## Cl transfer to the surface (SiH2Cl2* → SiH2Cl* + Cl*) on the Si-terminated CoSi2(111) slab with a preadsorbed Co layer of 5.4 atoms nm⁻², 1.12 nm² of surface per periodic cell
harmonic transition-state theory on rev-vdW-DF2 results
remark: this method missed its lab check on clean surfaces' barriers; the barrier may be far too high, as the path may not begin at the reactant's lowest pose; the program warned about an electronic state
300 °C reverse rate constant per site at unit coverages, log10(k/s⁻¹): -6.5
log10 of the reactive sticking probability at 300 °C: -0.1

## reaction Ir(MeCp)(chd)* → Ir(chd)* + (MeCp)* on Ir(111) precovered with 5.6 CO per nm², 1.61 nm² cell, chd: 1,3-cyclohexadiene
harmonic transition-state theory on r²SCAN+rVV10//rev-vdW-DF2 results
remark: the same calculation in rev-vdW-DF2 missed its lab check on clean surfaces' barriers; DFT didn't follow the whole path
300 °C reverse rate constant per site at unit coverages, log10(k/s⁻¹): -20.2

## reaction cyclo[CCCHCHCHCH]* → cyclo[CCCCHCHCH]* + H* on Si-terminated tetragonal WSi2(112) precovered with 14.5 Si per nm², 1.24 nm² of surface per periodic cell
harmonic transition-state theory on optB88-vdW//rev-vdW-DF2 results
remark: the same calculation in rev-vdW-DF2 missed its lab check on clean surfaces' barriers; the surface itself rearranges; the layer rearranges into a lower form than its reference; the barrier may be far too high, as the path may not begin at the reactant's lowest pose; the search may have missed a lower arrangement of the layer
300 °C reverse rate constant per site at unit coverages, log10(k/s⁻¹): -4.9

## surface reaction Al(C2H5)3I* + Cu* → Al(C2H5)2I* + Cu(C2H5)* on θ-CuAl2(101) with a mixed Al/Cu surface termination
harmonic transition-state theory on optB88-vdW//rev-vdW-DF2 results
remark: the same calculation in rev-vdW-DF2 missed its lab check on barriers; a bond is so stretched that an adsorbate may be little more than its pieces; a lower path, on which other bonds change too, may exist; only an estimate, as no saddle converged
300 °C reverse rate constant per site at unit coverages, log10(k/s⁻¹): 2.5

## reaction Ru(EtCp)(dmpd)* → Ru(cyclo[C(CH2CH2)CHCHCHCH])(dmpd)* + H* on Ru(10-11), dmpd: 2,4-dimethylpentadienyl
harmonic transition-state theory on optB88-vdW//rev-vdW-DF2 results
remark: the same calculation in rev-vdW-DF2 missed its lab check on barriers; an adsorbate's ring lies on the surface, and has nearly left its metal
300 °C reverse rate constant per site at unit coverages, log10(k/s⁻¹): -23.7

## bond scission in Si3H8* to give SiH3SiH2* and SiH3* on Si-terminated Mo3Si(110) with a pre-existing I adlayer of 5.9 atoms per nm², 1.35 nm² of surface per periodic cell
harmonic transition-state theory on RPBE//rev-vdW-DF2 results
remark: an adsorbed state may be short-lived; the layer rearranges into a higher form than its reference, and a lower one may exist; no saddle, and the path may rise further
300 °C reverse rate constant per site at unit coverages, log10(k/s⁻¹): 1.6

## elementary step Si3H8* → SiH3SiHSiH3* + H* on CoSi(100) (Co/Si termination, PF3 precoverage 4.3 nm⁻²), 1.17 nm² of surface per periodic cell
harmonic transition-state theory on r²SCAN+rVV10//rev-vdW-DF2 results
remark: the same calculation in rev-vdW-DF2 missed its lab check on clean surfaces' barriers; an adsorbate has partly split; the slab's lower magnetic state isn't used; further bonds break past the saddle
300 °C reverse rate constant per site at unit coverages, log10(k/s⁻¹): 2.2

## reaction MoH2Cp2* + O* → MoH2(Cp)* + cyclo[CH(O)CHCHCHCH]* on Mo(321)
harmonic transition-state theory on r²SCAN+rVV10//rev-vdW-DF2 results
remark: the same calculation in rev-vdW-DF2 missed its lab check on barriers; the path's real top is probably higher; only an estimate, as no saddle converged
300 °C reverse rate constant per site at unit coverages, log10(k/s⁻¹): -6.2

## acac* + H2O* → Hacac* + OH* on Cu(111), Hacac: acetylacetone (enol), acac: acetylacetonate
harmonic transition-state theory on optB88-vdW//rev-vdW-DF2 results
remark: the same calculation in rev-vdW-DF2 missed its lab check on barriers
300 °C reverse rate constant per site at unit coverages, log10(k/s⁻¹): 11.7

## dissociation of adsorbed AlH(CH3)2 into Al(CH3)2* and H* on Al-terminated RuAl(100) bearing 11.2 CO per nm², 1.07 nm² of surface per periodic cell
harmonic transition-state theory on rev-vdW-DF2 results
remark: this method missed its lab check on clean surfaces' barriers; the layer rearranges into a higher form than its reference, and a lower one may exist; an adsorbed state may be short-lived; the surface itself rearranges
300 °C reverse rate constant per site at unit coverages, log10(k/s⁻¹): 5.0

## the reaction CH3CH2CH3* → CH3CHCH3* + H* on Ni/Si-terminated NiSi(010) (axes b < a < c)
harmonic transition-state theory on RPBE//rev-vdW-DF2 results
300 °C reverse rate constant per site at unit coverages, log10(k/s⁻¹): -1.0
log10 of the reactive sticking probability at 300 °C: -17.5

## Si2H6* dissociation to 2 SiH3* on Rh(211) pre-covered with 5.6 Cl atoms/nm², 1.07 nm² of surface per periodic cell
harmonic transition-state theory on rev-vdW-DF2 results
remark: this method missed its lab check on clean surfaces' barriers; an adsorbed state may be short-lived; the path may rise further; only an estimate, as no saddle converged
300 °C reverse rate constant per site at unit coverages, log10(k/s⁻¹): -22.2

## the reaction Ni(EtCp)2* + O* → Ni(cyclo[C(CHCH3)CHCHCHCH])(EtCp)* + OH* on Ni(111)
harmonic transition-state theory on optB88-vdW//rev-vdW-DF2 results
remark: the same calculation in rev-vdW-DF2 missed its lab check on barriers; an adsorbate's ring lies on the surface, and has nearly left its metal; the barrier may be too low, as DFT didn't follow the whole path
300 °C reverse rate constant per site at unit coverages, log10(k/s⁻¹): -5.9

## the reaction SiH3Cl* → SiH3* + Cl* on Si-terminated TaSi2(10-12) precovered with 6.5 I per nm², 1.53 nm² cell
harmonic transition-state theory on RPBE//rev-vdW-DF2 results
remark: the surface itself rearranges; the layer rearranges into a higher form than its reference, and a lower one may exist; an adsorbed state may be short-lived; the barrier may be far too high, as the path may not begin at the reactant's lowest pose; the search may have missed a lower arrangement of the layer
300 °C reverse rate constant per site at unit coverages, log10(k/s⁻¹): 6.6